Computed values

Formula, Symmetry, System, Functional, Remark, E_surf [J m-2]
Tl2ZrTe3, P21/m, (20-1) surface, r²SCAN+rVV10, -, 0.29
HfLa3O, "Pm-3m, #221", (211) surface, r²SCAN+rVV10, -, 1.32
CaGa2S4 (calcium thiogallate), "P2_1/c, #14", (111) surface, r2SCAN meta-GGA, -, 0.48
Fe2Dy3B2N3, "I4/mmm, #139", "(001) surface, no spin", r2SCAN meta-GGA, -, 1.20
Zn16Si16CSb31, "C2, #5", (310) surface, r2SCAN meta-GGA, -, 0.68
double perovskite barium magnesium tungstate, -, (111) surface, DFT (PBEsol), -, 1.21
NbKTeO6, "P-31c, #163", (0001) surface, r2SCAN meta-GGA, -, 0.31
Zn5Y2Si, "P2_1/m, #11", (111) surface, r²SCAN+rVV10, -, 1.46
GaTa4B, "P4/mcc, #124", (102) surface, r2SCAN meta-GGA, -, 2.93
AlCuTb2, "P4/mmm, #123", (101) surface, r2SCAN meta-GGA, -, 1.32
IrInO4, "P2_1/c, #14", (11-1) surface, r²SCAN+rVV10, -, 1.32
Sr2Cu6As5, I4/mmm, (105) surface, r2SCAN meta-GGA, -, 0.54
Nb3B2, "P4/mbm, #127", (201) surface, r2SCAN meta-GGA, -, 2.95
ZrIn7Ag8Te8Se8, "C2, #5", (100) surface, r²SCAN+rVV10, -, 0.40
ordered Sc1.5Ga0.5N, "P6_3/mmc, #194", (20-21) surface, r²SCAN+rVV10, -, 1.71
Nb3SbTe3, "P6_3/m, #176", (21-30) surface, r²SCAN+rVV10, -, 1.00
Sn16Cd7Be8CaP32, "P-4, #81", (121) surface, r2SCAN meta-GGA, perhaps lowered by a distortion, 0.81
ScAgO2, "P6_3/mmc, #194", (20-21) surface, r2SCAN meta-GGA, may be polar, 1.12
Ga2V3N, "P4_132, #213", (221) surface, r2SCAN meta-GGA, -, 1.92
V5B6, "Cmmm, #65", (131) surface, r²SCAN+rVV10, -, 3.53
PbSbO2I, "I4mm, #107", (001) surface, r²SCAN+rVV10, may be polar, 0.54
Cs2Au3Bi5, Ibam, (211) surface, r²SCAN+rVV10, -, 0.40
Sb2OS2, P4/nmm, (110) surface, r²SCAN+D4, perhaps lowered by a distortion, 0.23
Al6MnSi2, "P-62m, #189", (11-20) surface, r2SCAN meta-GGA, perhaps lowered by a distortion, 1.05
Hf2MoSi2, P4/mbm, (210) surface, r2SCAN meta-GGA, -, 2.56
TcNi2, Immm, "(001) surface, no spin", r2SCAN meta-GGA, -, 2.60
GaNaP, "C2/m, #12", (11-1) surface, r²SCAN+rVV10, -, 0.54
V3Ga2O8, "Cmce, #64", (021) surface, r2SCAN meta-GGA, -, 1.02
SrNd2Se4, I-42d, "(100) surface, another cut", r²SCAN+rVV10, may be polar, 1.03
WVTa, "Imma, #74", (100) surface, r2SCAN meta-GGA, -, 3.42
Cs3IO5, "P4/nmm, #129", (110) surface, r2SCAN meta-GGA, -, 0.34
Ti2CaBaO6, "Amm2, #38", (010) surface, r²SCAN+rVV10, may be polar, 3.78